Task: estimate the r2SCAN result for Cu7Au3Al4 in C2/m.
Answer: orbital-resolved DOS at EF for Cu 3d (eV⁻¹ per Cu atom) 0.099, orbital-resolved DOS at EF for Au 5d (eV⁻¹ per Au atom) 0.097 and orbital-resolved DOS at EF for Al 3p (eV⁻¹ per Al atom) 0.41

Q: What does r2SCAN give for Ca2Pd7Si4 in Pmn2_1, #31?
A: The orbital-resolved DOS at EF for Ca 3d (eV⁻¹ per Ca atom) is 0.27, the orbital-resolved DOS at EF for Pd 4d (eV⁻¹ per Pd atom) is 0.19 and the orbital-resolved DOS at EF for Si 3p (eV⁻¹ per Si atom) is 0.43.